Crystal; Space group; Case; Functional; Remark; Result
an adlayer of MoCp on Mo(321); -; 1.67 nm² cell; rev-vdW-DF2; -; "Φ at 2.4 adsorbates per nm² 3.68 eV; adsorbate Bader charge, averaged over the adlayer, at 2.4 adsorbates/nm² -0.19 e; Φ at 3.6 adsorbates per nm² 3.55 eV; adsorbate Bader charge, averaged over the adlayer, at 3.6 adsorbates/nm² -0.32 e; Φ at 4.2 adsorbates per nm² 3.57 eV; adsorbate Bader charge, averaged over the adlayer, at 4.2 adsorbates/nm² -0.31 e"
aluminum; No. 225; freestanding 1.2-nm-thick (100)-oriented thin film, 6 atomic layers; PBEsol on rescaled r2SCAN geometries; this method missed its lab check on elements' work functions; work function Φ 4.29 eV
copper (100) surface, bare before adsorption, with 1.0 × 10¹⁴ Br atoms/cm² adsorbed; -; 1.01 nm² cell; rev-vdW-DF2//r2SCAN+rVV10; r2SCAN+rVV10 missed its lab check on level shifts; "Φ 4.79 eV; change in work function from the unmodified surface 0.04 eV"
adlayer of cymene on Ru(10-15); -; 1.69 nm² cell, cymene: p-cymene; rev-vdW-DF2; -; "Φ at 0.6 adsorbates per nm² 4.07 eV; adsorbate Bader charge, averaged over the adlayer, at 0.6 adsorbates/nm² -0.21 e; Φ at 1.2 adsorbates per nm² 3.73 eV; adsorbate Bader charge, averaged over the adlayer, at 1.2 adsorbates/nm² -0.33 e; Φ at 1.8 adsorbates per nm² 3.48 eV; adsorbate Bader charge, averaged over the adlayer, at 1.8 adsorbates/nm² -0.55 e"